Computed values

BaPdS₂ [Cmcm, orthorhombic]
functional: r2SCAN
density: 4.95 g/cm³
energy above competing phases: 6 meV/atom
cohesive energy: 4.44 eV/atom

KCa26O27 [Fm-3m]
functional: r²SCAN0
density: 3.37 g/cm³
energy above competing phases: 52 meV/atom

CoMnO₃ [R-3, rhombohedral]
functional: r²SCAN+U
density: 5.55 g/cm³
energy above competing phases: -7 meV/atom

YCu₄Al₈ [I4/mmm, tetragonal]
functional: r2SCAN
density: 4.77 g/cm³
energy above competing phases: -7 meV/atom
cohesive energy: 4.07 eV/atom
states at Fermi level: 0.25 per eV per atom

CaAg [Cmcm, orthorhombic]
functional: r2SCAN
density: 4.58 g/cm³
energy above competing phases: -31 meV/atom
cohesive energy: 2.78 eV/atom
states at Fermi level: 0.62 per eV per atom

Y₇Ni₄SbF₃₂ [Cm, monoclinic]
functional: r²SCAN+U
density: 4.60 g/cm³
energy above competing phases: 52 meV/atom

TmCuW₂O₈ [P2/c, monoclinic]
functional: r2SCAN
density: 8.45 g/cm³
energy above competing phases: 9 meV/atom

Y₂MnSbO₇ [C2/m, monoclinic]
functional: r2SCAN
density: 5.79 g/cm³
cohesive energy: 5.89 eV/atom

CsRhP [P4/nmm, tetragonal]
functional: vdW-DF3-opt2
density: 4.86 g/cm³
energy above competing phases: -8 meV/atom
states at Fermi level: 0.59 per eV per atom

Ni₇Ge₄ [Cmcm, orthorhombic]
functional: r2SCAN
density: 8.88 g/cm³
energy above competing phases: 18 meV/atom
cohesive energy: 4.62 eV/atom
states at Fermi level: 0.59 per eV per atom

Ti₃GeN [Pm-3m, cubic]
functional: r2SCAN
density: 5.52 g/cm³
energy above competing phases: 240 meV/atom
cohesive energy: 5.57 eV/atom
states at Fermi level: 0.84 per eV per atom

Cu₂CdSiSe₄ [I-42m, tetragonal]
functional: r²SCAN+rVV10
density: 5.49 g/cm³
energy above competing phases: -1 meV/atom
cohesive energy: 3.61 eV/atom

Sc₆AsS₃ [P2₁/m, monoclinic]
functional: r2SCAN
density: 3.72 g/cm³
energy above competing phases: 35 meV/atom
cohesive energy: 5.16 eV/atom
states at Fermi level: 0.57 per eV per atom

Pt₇CdGe₂ [I4/mmm, tetragonal]
functional: r2SCAN
density: 16.48 g/cm³
energy above competing phases: -13 meV/atom
cohesive energy: 5.23 eV/atom
states at Fermi level: 0.39 per eV per atom

KSmSe₂ [R-3m, rhombohedral]
functional: r²SCAN+rVV10
density: 4.87 g/cm³
energy above competing phases: -172 meV/atom

Ce₄Te₃ [I-43d, cubic]
functional: r²SCAN+rVV10
density: 7.28 g/cm³
energy above competing phases: 29 meV/atom
cohesive energy: 4.97 eV/atom
states at Fermi level: 0.54 per eV per atom

ZrMn₆AlSn₅ [P-6m2, hexagonal]
functional: r2SCAN
density: 7.34 g/cm³
energy above competing phases: 21 meV/atom
cohesive energy: 3.63 eV/atom
states at Fermi level: 0.56 per eV per atom

chalcopyrite ZnSiAs₂
functional: r²SCAN+D4
density: 4.76 g/cm³
energy above competing phases: -112 meV/atom
experiment: density 4.7 g/cm³ (chalcopyrite)

SmRhZn [Pnma, orthorhombic]
functional: r2SCAN
density: 9.12 g/cm³
energy above competing phases: -28 meV/atom
states at Fermi level: 0.46 per eV per atom

Sc2BiSe [R-3m]
functional: PBEsol
density: 6.92 g/cm³
energy above competing phases: 41 meV/atom
states at Fermi level: 0.52 per eV per atom

Nd7Ni5In6Ge3 [P-6]
functional: r2SCAN
density: 7.90 g/cm³
energy above competing phases: -13 meV/atom
states at Fermi level: 0.55 per eV per atom

BaNb₇O₉ [P4/mmm, tetragonal]
functional: r2SCAN
density: 7.04 g/cm³
energy above competing phases: -3 meV/atom
cohesive energy: 6.79 eV/atom
states at Fermi level: 0.21 per eV per atom

ordered Mg₀.₈Cd₀.₂Te [I-4, tetragonal]
functional: r²SCAN+rVV10
density: 4.19 g/cm³
energy above competing phases: 2 meV/atom
cohesive energy: 3.02 eV/atom

Pd15TcSe32 [P-1]
functional: r2SCAN
density: 7.03 g/cm³
energy above competing phases: 47 meV/atom
cohesive energy: 3.39 eV/atom
states at Fermi level: 0.16 per eV per atom

Gd2CF2 [P-3m1]
functional: r2SCAN
density: 7.84 g/cm³
energy above competing phases: -71 meV/atom
cohesive energy: 6.07 eV/atom

In₃S₄ [I-43m, cubic]
functional: r2SCAN
density: 4.92 g/cm³
energy above competing phases: 79 meV/atom
cohesive energy: 3.39 eV/atom
states at Fermi level: 0.28 per eV per atom

rhombohedral Bi₂Se₃ [R-3m, rhombohedral]
functional: r²SCAN+D4
density: 7.41 g/cm³
experiment: density 7.27 g/cm³ (solid at its melting point)

beta-ZrNCl
functional: r²SCAN+rVV10
density: 4.50 g/cm³
energy above competing phases: -194 meV/atom
cohesive energy: 6.22 eV/atom

rock salt TiN
functional: r2SCAN
density: 5.42 g/cm³
cohesive energy: 6.68 eV/atom
states at Fermi level: 0.407 per eV per atom
experiment: density 5.43 g/cm³ (face-centred cubic), cohesive energy 305 kcal/mol

GeV₃O₉ [Cc, monoclinic]
functional: r²SCAN+U
density: 3.24 g/cm³
energy above competing phases: 56 meV/atom

NiIrP [Pnma, orthorhombic]
functional: r2SCAN
density: 12.25 g/cm³
energy above competing phases: 89 meV/atom
cohesive energy: 5.49 eV/atom
states at Fermi level: 0.28 per eV per atom

Pt₇Ga [Fm-3m, cubic]
functional: r2SCAN
density: 19.67 g/cm³
energy above competing phases: 14 meV/atom
cohesive energy: 5.55 eV/atom
states at Fermi level: 1.25 per eV per atom